First-principles data

Within PET-OMAD-S (machine-learned potential), AlGa11 (Cm, No. 8) (remark: doubtful: the cell and its end members may not have kept one structure) is found to have an enthalpy of mixing ΔH_mix with respect to pure R-3m gallium and R-3m aluminum of -4.600 meV/atom.

Al5Ga (C2, No. 5) was studied in PET-OMAD-S (machine-learned potential) (remark: doubtful: the cell and its end members may not have kept one structure), where its enthalpy of mixing ΔH_mix with respect to pure R-3m gallium and R-3m aluminum equals -30.07 meV/atom.